Simulation summary

compound, space group, system, functional, remark, result
Ca₃Au₄Sn, "R-3m, #166", "Cu replacing Au (CuAu) (14-fold site), 1 in 16", PBEsol, -, ΔE_sub 1.25 eV
WMo₂S₅Te, "Cm, #8", "two-dimensional crystal, 3 layers", PBEsol, doubtful, electron affinity χ 3.71 eV
LiTiP₂O₇ (lithium titanium pyrophosphate), "P2₁, #4", "Ge replacing P (GeP) (site 2 of 2), 1 in 8", PET-OMat-S (machine-learned potential), -, ΔE_sub 1.07 eV
RhSbSe₄, "C2/m, #12", "two-dimensional crystal, 4 layers", HSE06+D3, -, electron affinity χ 4.87 eV
Pd₂In₃, "P-3m1, #164", "Re replacing Pd (RePd), 1 in 12", PBEsol, doubtful, ΔE_sub 2.81 eV
MgSnO₂, "Pmm2, #25", "two-dimensional crystal, 1 layer", r2SCAN, doubtful, electron affinity χ 1.93 eV
MgMoF6, C2/m, "sheet, 2 layers", r²SCAN+D3(BJ), -, highest spin moment of any atom 1.263 μB
SrMnTeO₆, "P312, #149", "(11-20) facet, 7.6 Å film", r²SCAN+rVV10, doubtful: it includes the strain energy of another functional's geometry, surface energy 1.51 J m⁻²
Zr₄GaSi, "P4/mcc, #124", -, r²SCAN+SOC, doubtful: it includes the strain energy of another functional's geometry, heat of formation -0.69 eV atom⁻¹
In₃Sn, "I4/mmm, #139", "(100) facet, 4.7 Å film", PBEsol, -, surface energy 0.54 J m⁻²
Ca₂HgBr₆, "C2/m, #12", -, TASK, -, electron effective mass m* 0.64 m0
GaAlSb2, Pmn21, -, HSEsol+SOC, -, calculated smallest direct gap 0.793 eV
ScPd₅In₂, "I4/mmm, #139", "neutral In vacancy defect (VIn), 32-atom cell", SCAN+rVV10, -, average DOS within approximately ±0.4 eV of the Fermi level 0.370 states/eV per atom
BaBOF3, P21/c, "H substituting for F (site 2 of 3), 1 in 24", HSE06, -, calculated largest gap near EF 6.670 eV; calculated E_gap (HOMO-LUMO) 6.670 eV
Ga₅Al₂Sb₇, "I-4m2, #119", "Sn replacing Sb (SnSb) (site 4 of 4), 7.14% Sn", RS-DDH, doubtful, net spin magnetization integrated over the cell 0.000 μB; highest spin moment of any atom 0.000 μB
La₃CeCo₂Ni₂N₂, "Fmmm, #69", -, PBEsol, -, mean interatomic distance between cerium and its 2 nearest neighbouring atoms 2.433 Å
Hf5Zr3C8, P3m1, "Ta substituting for Zr (site 2 of 3), 1 in 9", r2SCAN, doubtful, average DOS within approximately ±0.4 eV of the Fermi level 0.227 states/eV per atom
TiTaNbRu₃, "P4mm, #99", -, r²SCAN+SOC, -, average DOS within approximately ±0.4 eV of the Fermi level 0.679 states/eV per atom
CdSnO₃ (cadmium metastannate), "P2₁/m, #11", "(010) facet, 11.4 Å film", HSEsol, doubtful: it includes the strain energy of another functional's geometry, surface energy 1.23 J m⁻²
Pb₃Sn₂S₃Te₂, "Cm, #8", "neutral Sn vacancy defect (VSn) (next to 4 S and 2 Te), 30-atom cell", HSE06, -, calculated E_gap (HOMO-LUMO) 0.506 eV
YPdAs₂, "P4/nmm, #129", -, HSE06, doubtful: it includes the strain energy of another functional's geometry, heat of formation -1.03 eV atom⁻¹
MgCdZn5O7, R3m, "neutral Cu interstitial, 42-atom cell, from the pure elements", r²SCAN+D3(BJ)-ATM, -, formation enthalpy 2.42 eV
La₂W₃O₁₂ (lanthanum(III) tungstate), "C2/c, #15", "Cd replacing La (CdLa), 1 in 4", r2SCAN, doubtful: the cell isn't fully relaxed, net spin magnetization integrated over the cell 1 μB; highest spin moment of any atom 0.504 μB
AgInZrTe3, P21/m, "(010) surface, 8.2 Å film", HSE06, -, electron affinity χ 4.13 eV